Calculated properties

SevenNet-l3i5 (machine-learned potential) gives ordered Cd0.6Zn0.4Se0.6S0.2Te0.2 [Cm] a shear modulus (Hill average) of 16.64 GPa, a Young's modulus (Hill average) of 44.78 GPa, a highest zone-centre vibration of the computed cell of 273.1 cm⁻¹, an energy of mixing from Cd3Zn2Se4Te and Cd3Zn2S4Te in the Imm2 structure of -0.526 meV/atom, a Poisson's ratio (Hill average) of 0.345 and a longitudinal speed of sound in a polycrystal of 3.676 km/s.